DFT results

r2SCAN meta-GGA run on Nb3Co4B7 (Cmcm) finished: T_ord (mean field) = 85 K